formula & symmetry & theory & remark & result \\
\hline
Rh5Pt & Cmmm & HSE06 hybrid DFT & without LO-TO splitting & top optical phonon 240 cm⁻¹ \\
RbICl$_2$ & P6$_3$/mmc & HSE06 hybrid DFT & - & calculated smallest direct gap 3.500 eV; hole mass (harmonic mean over directions) 2.319 m_e \\